DFT results

At the AM05 level, tetragonal BiPd12SbY2 (space group I4/mmm) (remark: doubtful: it includes the strain energy of another functional's geometry) shows an YPd6Sb–YPd6Bi mixing energy (P4/mmm endmembers as reference) of 0.320 meV atom⁻¹.